DFT results

r²SCAN+rVV10 gives the reaction Ge2H6(g) → Ge2H5* + H* (dissociative adsorption) at the two atoms of one dimer (bare Si and bare Si) on clean Si(001)-(2×1) surface (surface cell area 2.36 nm²) a d_Ge-Si (new bond, final state) of 2.38 Å and a d_H-Si (new bond, final state) of 1.49 Å.
r²SCAN+rVV10 predicts that the reaction Ge-H* + Si2H6 → Ge-SiH3* + SiH4 on Si0.5Ge0.5(100)-(2×1) with the dangling bond of each dimer atom saturated by one H (1.22 nm² surface unit cell) (remark: one random arrangement of the alloy) has a r(Ge–Si) for the bond formed, product structure of 2.37 Å.
r²SCAN+rVV10 predicts that the reaction Ge2H6(g) + H* → GeH3* + GeH4(g) (exchange with a surface group; the two bonds swap partners) at a surface Si atom on Si(001)-(2×1):H with a single P atom directly beneath the reaction site (surface cell area 2.36 nm²) has a d_Ge-Si (new bond, final state) of 2.38 Å.
r²SCAN+rVV10 predicts that the reaction Ge2H6(g) → GeH3* + GeH3* (dissociative adsorption) at the two atoms of one dimer (bare Si and bare Si) on H-terminated Si0.75Ge0.25(001)-(2×1) apart from the reaction site, pseudomorphically strained to Si (−1.0%) (surface cell area 2.36 nm²) (remark: one random arrangement of the alloy) has a length of the shorter of the two newly formed Ge–Si bonds in the product of 2.37 Å and a Ge–Si bond distance in the final state (FS) for the longer of the two new bonds of 2.37 Å.
r²SCAN+rVV10 predicts that the reaction GeH4(g) → GeH3* + H* (dissociative adsorption) at the two atoms of one dimer (bare Si and bare Si) on bare Si(001)-2×1 surface with one Sb atom occupying the closest equivalent top-layer position that has no bond to the site (surface cell area 2.36 nm²) has a d_Ge-Si (new bond, final state) of 2.37 Å and a d_H-Si (new bond, final state) of 1.49 Å.
r²SCAN+rVV10 predicts that the reaction GeH4(g) → GeH3* + H* (dissociative adsorption) at the two atoms of one dimer (bare Si and bare Si) on Si0.25Ge0.75 (001) surface, 2×1 reconstruction, no adsorbates (surface cell area 2.51 nm²) (remark: one random arrangement of the alloy) has a d_Ge-Si (new bond, final state) of 2.37 Å and a d_H-Si (new bond, final state) of 1.49 Å.